Calculated properties

Task: estimate the PBEsol result for hexagonal Ga₂Ni₃Sc (P6₃/mmc, hexagonal).
Answer: lowest optical phonon frequency at Γ (imaginary shown as negative) 76.70 cm^-1

Task: estimate the r2SCAN result for tetragonal Mo₂RuVO₁₀ (P4, tetragonal).
Answer: DOS within ~0.4 eV of E_F 0.191 states/eV per atom, spin polarisation near the Fermi level 48.17 % and largest local spin magnetic moment μ_spin 0.691 Bohr magnetons